Simulation summary

Within harmonic transition-state theory on r2SCAN+rVV10//rev-vdW-DF2, the reaction Al(C2H5)2(Cp)* → Al(C2H5)(Cp)* + C2H5* on Al-terminated NiAl(100) (remark: the same calculation in rev-vdW-DF2 missed its lab check on barriers) is found to have a log10 of the reactive sticking probability at 300 °C of 0.0.

The Ti–vacancy complex (Ti_Ga–V_O) in monoclinic Ga2O3 (CN(Ga site) = 6 O at 2.00 Å on average, CN(O site) = 4 Ga at 2.01 Å on average, total moment 1 μ_B in the +2 charge state and 0 μ_B in the +1 charge state, using the metastable structure of the +1 charge state) was studied in DD-r2SCAN (remark: one charge is never the lowest (negative U); it has rearranged away from the named sites; the pair isn't bound at some charges), where its offset ΔQ of the potential energy curve minima for charge states +2 and +1 equals 12.14 amu^½ Å and its maximum displacement of any atom between the q = +2 and q = +1 geometries equals 1.34 Å.

the intermediate in the aqueous cleavage of the Si-H bond of Si(SiH3)2(OH)-H (a cluster model of silicon) by NH2O⁻ (3 further explicit waters, etchant at 1 mol/L, associative path; at this point: adduct) was studied in ωB97M-V/SMD//B3LYP-D4, where its Si–H(leaving group) Wiberg bond index equals 0.88, its IAO-derived charge of the silicon center equals 0.74 e and its intrinsic atomic orbital (IAO) charge of the departing hydrogen equals -0.18 e.

Within harmonic transition-state theory on RPBE//rev-vdW-DF2, the reaction H2* + Br* → HBr* + H* on Al-terminated D023-ZrAl3(110) (remark: the saddle has no imaginary mode on a rigid slab) is found to have a log10 of the forward rate constant in s⁻¹ at 200 °C, per site at unit coverages of -6.4, a log10 of the forward rate constant in s⁻¹ at 300 °C, per site at unit coverages of -3.6, a log10 of the forward rate constant in s⁻¹ at 400 °C, per site at unit coverages of -1.7 and a log10 of the reverse rate coefficient in s⁻¹ per surface site at 300 °C, for unit coverages of the reacting species of 11.0.

Substitutional Cr on the Ti site in rutile TiO2 in P4_2/mnm (N↑ − N↓ equivalent to 1 μB at q = +1 and 2 μB at q = 0) was studied in DD-r2SCAN (remark: a lower electronic state was found; depends on the cell's size; such values missed their lab check), where its classical (Franck-Condon) emission energy for radiative electron capture at charge +1 equals 1.63 eV.

Within TASK, interstitial H near the interface of amorphous Al2O3 on amorphous InGaZnO4 (5.2 Å into the amorphous Al2O3 from interface 2, bonded to 1 O at charge +1, bonded to 1 Al at charge -1) (remark: one site in one model; one charge is only metastable; its depth differs with its charge; the same calculation in HSE06 missed its lab check) is found to have a trap energy E_T − E_V for the +1/-1 transition, with respect to the a-InGaZnO4 valence band of 2.92 eV.

Within HSE06 on r2SCAN geometries, an O atom (bonded to 1 In and 2 Ga at 1.86 to 2.17 Å) in non-crystalline In-Ga oxide of metal composition In:Ga = 1:2 (defect-free, melt-quenched sample 7) (remark: such values missed their lab check; a learned potential made the glass) is found to have a C_Q (e²qQ/h) of ¹⁷O of 4.71 MHz.

Within RPBE, PtAl2 in Fm-3m (fluorite-type structure, under a constant hydrostatic pressure of 4 GPa, in tension along [100], other stresses relaxed, stress and strain counted from the hydrostatic state) (remark: not checked against measurements; in r2SCAN an instability sets in before the peak) is found to have a tensile σ_ideal (first true-stress peak) of 36.7 GPa and a critical engineering strain ε_c at peak tensile stress of 55 %.